## tetragonal (P42/nmc) ZrO2 with Ca on 3.12% of the cation sites and compensating vacancies on 1.56% of the O sites, clamped to the polar phase's (111) plane at 0% biaxial strain, in its own lowest orientation, one quasi-random Zr31CaO63 cell
HSE06 on r2SCAN+rVV10 geometries results
remark: the same calculation in r2SCAN+rVV10 missed its lab check
total energy difference with respect to the Pca2_1 ferroelectric film: 20.9 meV per formula unit

## t-phase Hf0.5Zr0.5O2 (space group P42/nmc) with 6.25 cation% Ti, clamped to the polar phase's (001) plane at -2% biaxial strain, in its own lowest orientation, one quasi-random Hf15Zr15Ti2O64 cell
r2SCAN results
remark: the same calculation in r2SCAN+rVV10 missed its lab check; the tetragonal cell has distorted in this method
total energy difference with respect to the Pca2_1 ferroelectric film: 40.4 meV per formula unit

## Ca-substituted Pbca HfO2 (antipolar orthorhombic), Ca/(all cations) = 3.12%, compensating O vacancy site fraction = 1.56%, clamped to the polar phase's (111) plane at +2% biaxial strain, in its own lowest orientation, one quasi-random Hf31CaO63 cell
r2SCAN results
remark: not checked against measurements
total energy difference with respect to the Pca2_1 ferroelectric film: -4.0 meV per formula unit

## tetragonal (P42/nmc) ZrO2:Ba with Ba at a cation-site fraction of 3.12% and compensating V_O at an O-site fraction of 1.56%, clamped to the polar phase's (111) plane at -3% biaxial strain, in its own lowest orientation, one quasi-random Zr31BaO63 cell
LDA results
remark: the same calculation in r2SCAN+rVV10 missed its lab check; the tetragonal cell is distorted, and is tetragonal only on average
total energy difference with respect to the Pca2_1 ferroelectric film: -43.9 meV per formula unit

## P42/nmc-phase HfO2 (tetragonal), clamped to the polar phase's (101) plane at +1% biaxial strain, in its own lowest orientation
LDA results
remark: the same calculation in r2SCAN+rVV10 missed its lab check
total energy difference with respect to the Pca2_1 ferroelectric film: 65.1 meV per formula unit

## monoclinic (P21/c) ZrO2 with Gd on 6.25% of the cation sites and compensating vacancies on 1.56% of the O sites, clamped to the polar phase's (001) plane at 0% biaxial strain, in its own lowest orientation, one quasi-random Zr30Gd2O63 cell
PBEsol results
remark: not checked against measurements
total energy difference with respect to the Pca2_1 ferroelectric film: -33.1 meV per formula unit

## antipolar orthorhombic (Pbca) ZrO2 with Ge on 6.25% of the cation sites, clamped to the polar phase's (001) plane at -3% biaxial strain, in its own lowest orientation, one quasi-random Zr30Ge2O64 cell
PBEsol results
remark: not checked against measurements
total energy difference with respect to the Pca2_1 ferroelectric film: -46.1 meV per formula unit

## monoclinic ZrO2, space group P21/c, doped with magnesium (3.12% of cation sites) and containing 1.56% compensating oxygen vacancies, clamped to the polar phase's (111) plane at +3% biaxial strain, in its own lowest orientation, one quasi-random Zr31MgO63 cell
HSE06 on r2SCAN+rVV10 geometries results
remark: not checked against measurements; the polar phase is strongly distorted
total energy difference with respect to the Pca2_1 ferroelectric film: -50.2 meV per formula unit

## orthorhombic antipolar ZrO2 (space group No. 61, Pbca) containing titanium on 6.25% of its cation sites, clamped to the polar phase's (111) plane at -2% biaxial strain, in its own lowest orientation, one quasi-random Zr30Ti2O64 cell
r2SCAN results
remark: not checked against measurements
total energy difference with respect to the Pca2_1 ferroelectric film: -16.5 meV per formula unit

## polar orthorhombic (Pca21) HfO2 with uncompensated vacancies on 1.56% of the O sites, clamped to the polar phase's (001) plane at -2% biaxial strain, in its own lowest orientation, Hf32O63 cell
PBEsol results
remark: not checked against measurements
total energy difference with respect to the Pca2_1 ferroelectric film: -21.6 meV per formula unit

## scandium-doped Hf0.5Zr0.5O2 in the polar Pca2_1 phase, Sc on 6.25% of cation sites with compensating V_O on 1.56% of O sites, clamped to the polar phase's (111) plane at +3% biaxial strain, in its own lowest orientation, one quasi-random Hf15Zr15Sc2O63 cell
PBEsol results
remark: not checked against measurements
total energy difference with respect to the Pca2_1 ferroelectric film: 0.0 meV per formula unit

## orthorhombic antipolar Hf0.5Zr0.5O2 (space group No. 61, Pbca) containing cerium on 6.25% of its cation sites, clamped to the polar phase's (001) plane at -1% biaxial strain, in its own lowest orientation, one quasi-random Hf15Zr15Ce2O64 cell
LDA results
remark: not checked against measurements
total energy difference with respect to the Pca2_1 ferroelectric film: -15.9 meV per formula unit

## orthorhombic antipolar HfO2 (space group No. 61, Pbca) containing silicon on 6.25% of its cation sites, clamped to the polar phase's (001) plane at +1% biaxial strain, in its own lowest orientation, one quasi-random Hf30Si2O64 cell
PBEsol results
remark: not checked against measurements; the polar phase is strongly distorted
total energy difference with respect to the Pca2_1 ferroelectric film: 31.0 meV per formula unit

## non-polar orthorhombic (Pbcn) HfO2 with Mg on 3.12% of the cation sites and compensating vacancies on 1.56% of the O sites, clamped to the polar phase's (001) plane at -1% biaxial strain, in its own lowest orientation, one quasi-random Hf31MgO63 cell
HSE06 on r2SCAN+rVV10 geometries results
remark: not checked against measurements
total energy difference with respect to the Pca2_1 ferroelectric film: 0.5 meV per formula unit

## Ba-substituted Pbca HfO2 (antipolar orthorhombic), Ba/(all cations) = 3.12%, compensating O vacancy site fraction = 1.56%, clamped to the polar phase's (111) plane at -2% biaxial strain, in its own lowest orientation, one quasi-random Hf31BaO63 cell
LDA results
remark: not checked against measurements
total energy difference with respect to the Pca2_1 ferroelectric film: -30.2 meV per formula unit

## polar orthorhombic (Pca21) ZrO2, clamped to the polar phase's (001) plane at +1% biaxial strain, in its own lowest orientation
PBEsol results
remark: not checked against measurements
total energy difference with respect to the Pca2_1 ferroelectric film: -3.9 meV per formula unit

## tetragonal (P42/nmc) Hf0.5Zr0.5O2:Ca with Ca at a cation-site fraction of 3.12% and compensating V_O at an O-site fraction of 1.56%, clamped to the polar phase's (111) plane at +2% biaxial strain, in its own lowest orientation, one quasi-random Zr16Hf15CaO63 cell
PBEsol results
remark: the same calculation in r2SCAN+rVV10 missed its lab check; the tetragonal cell is distorted, and is tetragonal only on average
total energy difference with respect to the Pca2_1 ferroelectric film: 12.8 meV per formula unit

## tetragonal (P42/nmc) ZrO2:Sr with Sr at a cation-site fraction of 3.12% and compensating V_O at an O-site fraction of 1.56%, clamped to the polar phase's (001) plane at +1% biaxial strain, in its own lowest orientation, one quasi-random Zr31SrO63 cell
LDA results
remark: the same calculation in r2SCAN+rVV10 missed its lab check; the tetragonal cell is distorted, and is tetragonal only on average
total energy difference with respect to the Pca2_1 ferroelectric film: 22.4 meV per formula unit

## tetragonal (P42/nmc) ZrO2 with Al on 6.25% of the cation sites and compensating vacancies on 1.56% of the O sites, clamped to the polar phase's (001) plane at -1% biaxial strain, in its own lowest orientation, one quasi-random Zr30Al2O63 cell
LDA results
remark: the same calculation in r2SCAN+rVV10 missed its lab check
total energy difference with respect to the Pca2_1 ferroelectric film: -15.0 meV per formula unit

## gadolinium-doped Hf0.5Zr0.5O2 in the polar Pca2_1 phase, Gd on 6.25% of cation sites with compensating V_O on 1.56% of O sites, clamped to the polar phase's (111) plane at -2% biaxial strain, in its own lowest orientation, one quasi-random Hf15Zr15Gd2O63 cell
LDA results
remark: not checked against measurements
total energy difference with respect to the Pca2_1 ferroelectric film: -0.6 meV per formula unit

## monoclinic ZrO2, space group P21/c, doped with scandium (6.25% of cation sites) and containing 1.56% compensating oxygen vacancies, clamped to the polar phase's (001) plane at +1% biaxial strain, in its own lowest orientation, one quasi-random Zr30Sc2O63 cell
PBEsol results
remark: not checked against measurements
total energy difference with respect to the Pca2_1 ferroelectric film: -51.0 meV per formula unit

## scandium-doped HfO2 in the polar Pca2_1 phase, Sc on 6.25% of cation sites with compensating V_O on 1.56% of O sites, clamped to the polar phase's (001) plane at -3% biaxial strain, in its own lowest orientation, one quasi-random Hf30Sc2O63 cell
HSE06 on r2SCAN+rVV10 geometries results
remark: not checked against measurements
total energy difference with respect to the Pca2_1 ferroelectric film: -72.5 meV per formula unit

## tetragonal (P42/nmc) HfO2:Al with Al at a cation-site fraction of 6.25% and compensating V_O at an O-site fraction of 1.56%, clamped to the polar phase's (111) plane at -2% biaxial strain, in its own lowest orientation, one quasi-random Hf30Al2O63 cell
r2SCAN results
remark: the same calculation in r2SCAN+rVV10 missed its lab check; the polar phase is strongly distorted; the tetragonal cell is distorted, and is tetragonal only on average
total energy difference with respect to the Pca2_1 ferroelectric film: 2.2 meV per formula unit

## tetragonal (P42/nmc) Hf0.5Zr0.5O2:Ga with Ga at a cation-site fraction of 6.25% and compensating V_O at an O-site fraction of 1.56%, clamped to the polar phase's (111) plane at +2% biaxial strain, in its own lowest orientation, one quasi-random Hf15Zr15Ga2O63 cell
LDA results
remark: the same calculation in r2SCAN+rVV10 missed its lab check; the tetragonal cell is distorted, and is tetragonal only on average
total energy difference with respect to the Pca2_1 ferroelectric film: -0.3 meV per formula unit

## orthorhombic antipolar HfO2 (space group No. 61, Pbca) containing titanium on 6.25% of its cation sites, clamped to the polar phase's (001) plane at -1% biaxial strain, in its own lowest orientation, one quasi-random Hf30Ti2O64 cell
r2SCAN results
remark: not checked against measurements
total energy difference with respect to the Pca2_1 ferroelectric film: -19.5 meV per formula unit

## Si-doped polar orthorhombic ZrO2 (Pca2₁) with Si on 6.25% of cation sites, clamped to the polar phase's (111) plane at 0% biaxial strain, in its own lowest orientation, one quasi-random Zr30Si2O64 cell
HSE06 on r2SCAN+rVV10 geometries results
remark: not checked against measurements
total energy difference with respect to the Pca2_1 ferroelectric film: 0.0 meV per formula unit

## magnesium-doped Hf0.5Zr0.5O2 in the polar Pca2_1 phase, Mg on 3.12% of cation sites with compensating V_O on 1.56% of O sites, clamped to the polar phase's (111) plane at +1% biaxial strain, in its own lowest orientation, one quasi-random Zr16Hf15MgO63 cell
LDA results
remark: not checked against measurements
total energy difference with respect to the Pca2_1 ferroelectric film: 0.0 meV per formula unit

## strontium-doped HfO2 in the polar Pca2_1 phase, Sr on 3.12% of cation sites with compensating V_O on 1.56% of O sites, clamped to the polar phase's (111) plane at -3% biaxial strain, in its own lowest orientation, one quasi-random Hf31SrO63 cell
r2SCAN results
remark: not checked against measurements
total energy difference with respect to the Pca2_1 ferroelectric film: -0.4 meV per formula unit

## P42/nmc-phase Hf0.5Zr0.5O2 (tetragonal), clamped to the polar phase's (111) plane at -1% biaxial strain, in its own lowest orientation, one quasi-random Hf16Zr16O64 cell
r2SCAN results
remark: the same calculation in r2SCAN+rVV10 missed its lab check
total energy difference with respect to the Pca2_1 ferroelectric film: 52.4 meV per formula unit

## (Y, Ta):ZrO2, antipolar orthorhombic Pbca, Y/(all cations) = 6.25%, Ta/(all cations) = 6.25%, clamped to the polar phase's (001) plane at +2% biaxial strain, in its own lowest orientation, one quasi-random Zr28Y2Ta2O64 cell
PBEsol results
remark: not checked against measurements
total energy difference with respect to the Pca2_1 ferroelectric film: -16.0 meV per formula unit

## Ce-doped polar orthorhombic ZrO2 (Pca2₁) with Ce on 6.25% of cation sites, clamped to the polar phase's (111) plane at -1% biaxial strain, in its own lowest orientation, one quasi-random Zr30Ce2O64 cell
r2SCAN+rVV10 results
remark: not checked against measurements
total energy difference with respect to the Pca2_1 ferroelectric film: 0.0 meV per formula unit

## m-Hf0.5Zr0.5O2 (space group P21/c) with uncompensated oxygen vacancies at 1.56% of oxygen sites, clamped to the polar phase's (001) plane at -2% biaxial strain, in its own lowest orientation, one quasi-random Hf16Zr16O63 cell
r2SCAN+rVV10 results
remark: not checked against measurements
total energy difference with respect to the Pca2_1 ferroelectric film: -25.0 meV per formula unit